At the LC-ωPBE level, rhombohedral LaTeF [R$\bar{3}$m] shows a calculated E$_g$^dir of 6.924 eV. At the r2SCAN meta-GGA level, Cd4HgSe5 [R3m] shows a harmonic average of the effective mass of holes over crystal directions of 0.166 m₀. At the DFT (PBEsol) level, orthorhombic Cs$_2$AuP [Cmcm] shows a shear sound speed (polycrystalline) of 1.021 km s⁻¹ and an elastic-constant Debye temperature T$_D$ of 106.3 K. According to PET-MAD-S 1.6 (machine-learned potential), rhombohedral ordered HgSe$_{0.75}$Te$_{0.25}$ [R$\bar{3}$m] (remark: without LO-TO splitting) has a maximum zone-center phonon frequency (no LO-TO splitting) of 136 1/cm. According to PET-MAD-S 1.6 (machine-learned potential), trigonal ordered AlP$_{0.5}$As$_{0.5}$ [P3m1] has an orientation-averaged phonon thermal conductivity at 300 K of 64.01 W m-1 K-1, an in-plane (⊥ c) lattice thermal conductivity at 300 K of 70.84 W m-1 K-1, a c-axis component of the lattice thermal conductivity tensor at 300 K of 50.36 W m-1 K-1 and a directionally averaged lattice thermal conductivity at 300 K without isotope scattering of 64.01 W m-1 K-1. At the r2SCAN+rVV10 level, Hf4RhIn [P4/mmm] (+1.2% biaxial strain in the (001) plane) shows a N(E) within ~0.2 eV of E$_F$ of 0.599 states/eV per atom. According to HSE06 hybrid DFT, orthorhombic Ga$_2$AlIn$_4$P$_7$ [Imm2] has a V/N of 23 Å³/atom. According to DFT (PBEsol), orthorhombic CoCuZnAl [Cmm2] (remark: doubtful: it relaxed to a cell whose proportions differ from the given one's by over 8%) has a V/N of 12 Å³/atom. According to PET-OMat-S (machine-learned potential), tetragonal SrIrCoSi$_2$ [I$\bar{4}$m2] (remark: without LO-TO splitting) has a maximum zone-center phonon frequency (no LO-TO splitting) of 401 1/cm. According to r2SCAN meta-GGA, RbKNaP [P63mc] has a lowest optical-branch frequency at the BZ center (negative for an imaginary mode) of 51.82 1/cm. At the DFT (PBEsol) level, hexagonal La$_2$CdCuSi$_2$ [P$\bar{6}$m2] shows a formation energy of -0.5 eV/atom. At the r2SCAN meta-GGA level, trigonal ScAuS$_2$ [P3m1] shows a volumetric mass density of 6.150 g/cm3, an avg. NN distance r$_{NN}$ of 2.453 Å, an a-axis lattice constant of 3.781 Å, a lattice constant c of 6.675 Å and a mean distance d$_{avg}$ of the 4 nearest atoms from the Au site of 2.596 Å.